Calculated properties

With HSE06 on r²SCAN geometries, we obtain for β-Ga<sub>2</sub>O<sub>3</sub> (C2/m) with 4.17% Mo occupancy of the Ga sublattice (N_Mo = 1.6×10²¹ cm⁻³) (neutral dopant in a periodic supercell, site coordinated by 6 O, undoped r2SCAN lattice parameters, without SOC) (remark: not checked against measurements) a calculated mean energy of the lowest majority-spin Mo d level in the gap (above the valence band edge) of 2.36 eV, a calculated bottom of the lowest majority-spin Mo d level in the gap (above the valence band edge) of 2.33 eV, a calculated top of the lowest majority-spin Mo d level in the gap (above the valence band edge) of 2.39 eV, a filling of the lowest majority-spin Mo d level in the gap of 100 % and a share on Mo of the lowest majority-spin Mo d level in the gap of 81 %. With LAK on r²SCAN geometries, we obtain for monoclinic β-Ga<sub>2</sub>O<sub>3</sub> (C2/m) with 2.5% of the Ga atoms replaced by Mo (9.5×10²⁰ cm⁻³) (neutral dopant in a periodic supercell, site coordinated by 6 O, undoped r2SCAN lattice parameters, without SOC) (remark: not checked against measurements) a calculated mean energy of the lowest majority-spin Mo d level in the gap (above the valence band edge) of 2.21 eV, a calculated bottom of the lowest majority-spin Mo d level in the gap (above the valence band edge) of 2.20 eV, a calculated top of the lowest majority-spin Mo d level in the gap (above the valence band edge) of 2.22 eV, a filling of the lowest majority-spin Mo d level in the gap of 100 % and a share on Mo of the lowest majority-spin Mo d level in the gap of 82 %.